First-principles data

| Crystal | Space group | Case | Functional | Remark | Engineering shear strain at the peak stress [%] |
|---|---|---|---|---|---|
| Ni$_3$Sn$_4$ | C2/m, #12 | Ni3Sn4-type structure, axes b < c < a, β = 105°, in shear on (100) along [010], other stresses relaxed | GGA-PBEsol | not checked against measurements | 24.5 |
| CoFe | Pm-3m | in shear on (112) along [-1-11], other stresses relaxed | RPBE | not checked against measurements | 18.7 |
| Ni | Fm-3m | in shear on (111) along [1-10], other stresses relaxed | GGA-PBEsol | not checked against measurements | 14 |